PBE predicts that a sheet of GeSe (+1.5% biaxial strain in its plane) has a mean nearest-neighbour distance of 2.534 angstrom, a thickness between the outermost atoms of 2.579 angstrom, a minimum distance from Se to its nearest neighbors of 2.534 angstrom and a longest Se–X distance (X = first-shell neighbor) of 2.677 angstrom.
r²SCAN predicts that ordered Hf0.5Zr0.5O2 [#119] (+3% shear strain between [110] and [001]) has a mean nearest-neighbour distance of 2.065 angstrom, a minimum distance from Hf to its nearest neighbors of 2.061 angstrom and a longest Hf–X distance (X = first-shell neighbor) of 2.128 angstrom.
PBE predicts that MgCd3Zn2S6 [P3m1] (+1.5% uniaxial strain along [1-100], other dimensions held) has a mean nearest-neighbour distance of 2.460 angstrom, a minimum distance from Mg to its nearest neighbors of 2.467 angstrom and a longest Mg–X distance (X = first-shell neighbor) of 2.481 angstrom.
PBEsol predicts that CN4Ti5 [#166] (-3% biaxial strain in the (11-20) plane, other dimensions held) has a mean nearest-neighbour distance of 2.045 angstrom, a minimum distance from C to its nearest neighbors of 2.055 angstrom and a longest C–X distance (X = first-shell neighbor) of 2.082 angstrom.
PBEsol predicts that CHfSiSn [#156] (on the lattice of GeSiCSn) has a mean nearest-neighbour distance of 2.138 angstrom and a ⟨d⟩ from the Hf site to its 4 NNs of 2.302 angstrom.
PBE predicts that ordered Cs0.5Rb0.5 [#123] (+3% biaxial strain in the (100) plane, other dimensions held) has a mean nearest-neighbour distance of 5.304 angstrom, a minimum distance from Rb to its nearest neighbors of 5.304 angstrom and a longest Rb–X distance (X = first-shell neighbor) of 5.463 angstrom.
PBE gives a sheet of Ga2SeTe2 a mean nearest-neighbour distance of 2.754 angstrom, a thickness between the outermost atoms of 6.547 angstrom, a length of lattice vector a of 3.892 angstrom and a ⟨d⟩ from the Ga site to its 6 NNs of 2.781 angstrom.
PBEsol gives ordered GaP0.4As0.6 [#160] (-4.5% biaxial strain in the (0001) plane, other dimensions held) a mean nearest-neighbour distance of 2.330 angstrom, a minimum distance from As to its nearest neighbors of 2.351 angstrom and a longest As–X distance (X = first-shell neighbor) of 2.400 angstrom.
PBEsol predicts that Li2Se2V [#42] (+2% biaxial strain in the (001) plane, other dimensions held) has a mean nearest-neighbour distance of 2.531 angstrom, a minimum distance from V to its nearest neighbors of 2.491 angstrom and a longest V–X distance (X = first-shell neighbor) of 2.535 angstrom.
r²SCAN+D3(BJ) gives NbS8W3 [#25] (+3.6% biaxial strain in the (010) plane, other dimensions held) a mean nearest-neighbour distance of 2.437 angstrom, a minimum distance from S to its nearest neighbors of 2.417 angstrom and a longest S–X distance (X = first-shell neighbor) of 2.492 angstrom.
PBEsol predicts that Sc2Nb2CN3 [R-3m] (-3% biaxial strain in the (0001) plane, other dimensions held) has a mean nearest-neighbour distance of 2.164 angstrom, a minimum distance from Nb to its nearest neighbors of 2.139 angstrom and a longest Nb–X distance (X = first-shell neighbor) of 2.160 angstrom.
PBEsol gives BiSb [#10] (+1.5% shear strain between [001] and [010]) a mean nearest-neighbour distance of 2.971 angstrom, a minimum distance from Sb to its nearest neighbors of 2.919 angstrom and a longest Sb–X distance (X = first-shell neighbor) of 3.503 angstrom.
PBEsol gives CdZnGeO4 [Imma] (+1.5% biaxial strain in the (010) plane, other dimensions held) a mean nearest-neighbour distance of 1.982 angstrom, a minimum distance from O to its nearest neighbors of 1.891 angstrom and a longest O–X distance (X = first-shell neighbor) of 2.246 angstrom.
PBEsol predicts that AsCdPSn [#160] (-2.4% uniaxial strain along [0001], other dimensions held) has a mean nearest-neighbour distance of 2.543 angstrom, a minimum distance from P to its nearest neighbors of 2.565 angstrom and a longest P–X distance (X = first-shell neighbor) of 2.632 angstrom.
r²SCAN gives HfO4Sn [#123] (on the lattice of HfTiO4) a mean nearest-neighbour distance of 2.133 angstrom and a ⟨d⟩ from the Sn site to its 8 NNs of 2.134 angstrom.
PBEsol predicts that LaRu3Si2 [#191] (-2.4% biaxial strain in the (0001) plane, other dimensions held) has a mean nearest-neighbour distance of 2.519 angstrom, a minimum distance from Ru to its nearest neighbors of 2.388 angstrom and a longest Ru–X distance (X = first-shell neighbor) of 2.388 angstrom.
PBE gives CoGe2Ni [#31] (+2% biaxial strain in the (001) plane, other dimensions held) a mean nearest-neighbour distance of 2.366 angstrom, a minimum distance from Ni to its nearest neighbors of 2.354 angstrom and a longest Ni–X distance (X = first-shell neighbor) of 2.912 angstrom.
PBE+D3(BJ) gives AgCuF4 [P21/c] (+3.6% shear strain between [001] and [010]) a mean nearest-neighbour distance of 1.915 angstrom and a minimum distance from F to its nearest neighbors of 1.860 angstrom.
PBE gives ordered Al0.75In0.25P [#215] (on the lattice of Al3InAs4) a mean nearest-neighbour distance of 2.512 angstrom and a ⟨d⟩ from the P site to its 4 NNs of 2.530 angstrom.
PBEsol gives ZrNb3O8 [Pmmm] (on the lattice of ZrHf3O8) a mean nearest-neighbour distance of 2.055 angstrom and a ⟨d⟩ from the Nb site to its 6 NNs of 2.076 angstrom.
PBE predicts that rutile HfO2 [P42/mnm] (+3.6% biaxial strain in the (001) plane, other dimensions held) has a mean nearest-neighbour distance of 2.119 angstrom, a minimum distance from Hf to its nearest neighbors of 2.119 angstrom and a longest Hf–X distance (X = first-shell neighbor) of 2.185 angstrom.
LDA predicts that Al2As4BIn [#6] (-2.4% uniaxial strain along [100], other dimensions held) has a mean nearest-neighbour distance of 2.262 angstrom, a minimum distance from In to its nearest neighbors of 2.533 angstrom and a longest In–X distance (X = first-shell neighbor) of 2.542 angstrom.
PBE gives ordered Ge0.2Si0.8C [#156] (on the lattice of SnSi4C5) a mean nearest-neighbour distance of 1.951 angstrom and a ⟨d⟩ from the Ge site to its 4 NNs of 2.003 angstrom.
PBEsol gives LiMg [#221] (on the lattice of MgAu) a mean nearest-neighbour distance of 2.822 angstrom and a ⟨d⟩ from the Li site to its 8 NNs of 2.822 angstrom.